Simulation summary

At the r2SCAN+rVV10 level, atomic H adsorbed on bare α-quartz SiO2(0001), closed by siloxane bridges (coverage 0.70 per nm²) shows a slab deformation energy of 0.00 eV, a ΔE_int of the deformed adsorbate and slab of -0.05 eV, an E_ads,nl (nonlocal dispersion part of the adsorption energy) of -0.03 eV, a change in zero-point energy upon adsorption of 0.02 eV and a highest harmonic ν̃ of the adsorbate of 190 cm-1.
At the r2SCAN+rVV10 level, Si(nPr)Cl3 adsorbed on TiN(111), with a full layer of O in the places of the next N (not dissociated, surface concentration 1.08E14 cm-2) (remark: an idealized termination) shows a slab deformation energy of 0.00 eV, an E_def(adsorbate) of 0.01 eV, a ΔE_int of the deformed adsorbate and slab of -0.58 eV and an E_ads,nl (nonlocal dispersion part of the adsorption energy) of -0.48 eV.
According to r2SCAN+rVV10, thiophene adsorbed on bare NiAl(110) (not dissociated, surface concentration 1.08E14 cm-2) has a slab deformation energy of 0.61 eV, an E_def(adsorbate) of 2.66 eV, a ΔE_int of the deformed adsorbate and slab of -4.01 eV and an E_ads,nl (nonlocal dispersion part of the adsorption energy) of -0.50 eV.
At the r2SCAN+rVV10 level, HfCp(NMe2)3 adsorbed on hydroxylated rutile SnO2(110), with 4.7 terminal OH and 4.7 bridging OH per nm² (not dissociated, surface concentration 0.78E14 cm-2) (remark: the gap nearly closes, so it's sensitive to the cell and method; at best metastable, as a reacted form is lower in r2SCAN+rVV10) shows a slab deformation energy of 0.13 eV, an E_def(adsorbate) of 0.09 eV, a ΔE_int of the deformed adsorbate and slab of -1.15 eV and an E_ads,nl (nonlocal dispersion part of the adsorption energy) of -0.68 eV.